Computed values

| Crystal | Symmetry | System | Functional | Remark | Result | observed |
|---|---|---|---|---|---|---|
| FLi | Pnma, no. 62 | - | HSE | - | calculated direct band gap 9.74 eV | FLi (Fm-3m): band gap 14.2 eV |
| Ge₄SeTe₃ | P3m1, no. 156 | - | r²SCAN | - | magnetic moment 0.00 μB/atom | - |
| MoSeTe | P6̄m2, no. 187 | - | HSE | - | calculated direct band gap 0.84 eV; calculated band gap including spin-orbit coupling 0.64 eV | - |
| Cd₇CuGdSe₈Te₈Zn₇ | Cm, no. 8 | - | r2SCAN+rVV10 | - | theoretical density 5.76 g/cm3; signed distance to the hull of all other phases (positive above) 70 meV per atom; atomisation energy per atom 2.91 eV per atom | - |
| N₁₈Nb₃₅W | Cm, no. 8 | - | r²SCAN | - | magnetic moment 0.00 μB/atom | - |
| Mn2Si(P2O7)2 | C2/c | - | r2SCAN+U | - | largest site-resolved magnetic moment 4.21 Bohr magnetons; saturation magnetization 0.00 T; energy change from FM to the most stable non-FM ordering -3 meV per magnetic atom | - |
| LuPbPt | F4̄3m, no. 216 | - | r²SCAN | - | E_f -0.93 eV per atom | - |
| wolframite-type MoNiO₄ | - | - | r²SCAN | - | average volume per atom 10.5 Å³ per atom | - |
| LiAlSnTa2WO12 | P-421m | - | r²SCAN | - | E_f -2.69 eV per atom | - |
| As₄SiTe₇ | P3̄m1, no. 164 | - | the study of doping limits (r2SCAN+rVV10, against HSE06's band edges) | - | n-type dopability limit below the conduction-band minimum (CBM) 0.89 eV; E_pin(p-type) − E_VBM 0.46 eV | - |
| O₃SeSr(001) | P2₁/m, no. 11 | - | band alignment in G0W0 (on r2SCAN's bands) | about 0.5 eV more on a face of like energy | ionisation energy of the most stable surface (G₀W₀) 7.31 eV; EA (G0W0, most stable surface) 0.95 eV | - |
| Ba7SrPb6Ti2O24 | R32 | - | r²SCAN | no self-trapped carrier was found | electron self-trapping energy 0.00 eV | - |
| Ca₂N₆Ta₃ | C2/m, no. 12 | - | r²SCAN | - | average volume per atom 12.9 Å³ per atom | - |
| Be₄N₄Zr | P2/c, no. 13 | - | r²SCAN | - | average volume per atom 8.7 Å³ per atom | - |
| LuO₄Y | P2₁/m, no. 11 | - | r2SCAN+rVV10 | - | average volume per atom 12.5 Å³ per atom | - |
| Se₁₉Ta₁₄Te₇ | R3, no. 146 | - | r2SCAN+rVV10 | - | E_f -0.78 eV per atom | - |
| Al₂Li₂O₅V | P2/c, no. 13 | - | r2SCAN+U | - | largest site-resolved magnetic moment 2.10 Bohr magnetons; saturation magnetization 0.00 T; energy change from FM to the most stable non-FM ordering -391 meV per magnetic atom | - |
| CsIn₂Rh₂ | P4/nmm, no. 129 | - | r2SCAN+rVV10 | - | average volume per atom 25.0 Å³ per atom | - |
| CaKO₄Sb | Pbcn, no. 60 | - | r²SCAN | - | theoretical density 4.26 g/cm3; atomisation energy per atom 4.61 eV per atom | - |
| Cs₂PbSe₂ | P2₁/c, no. 14 | neutral Se vacancy (V_Se) | r2SCAN+rVV10 | - | change in total cell magnetization due to one vacancy 0.00 Bohr magnetons | - |
| N₂OSi₂ | Pbcn, no. 60 | - | r²SCAN | - | magnetic moment 0.00 μB/atom | - |
| BiRhSb(100) | P2₁/c, no. 14 | - | r²SCAN | on (100), nearest to Rh | H₂ dissociation barrier starting from the gas-phase molecule at the r2SCAN level 0.09 eV | - |
| AgCuGa₂Se₂Te₂ | C2, no. 5 | - | HSE | - | calculated band gap Eg 1.19 eV | - |
| BiHg₂K₁₂Te₅ | R3m, no. 160 | - | r2SCAN+rVV10 | - | magnetic moment 0.00 μB/atom | - |